First-principles data

Formula & Case & Theory & Shortest bond from adsorbate N to surface Re [Å] \\
\hline
Me2NH/Re(0001) (clean surface) & molecular adsorption, coverage 0.95 nm⁻² & vdW-DF2 & 2.45 \\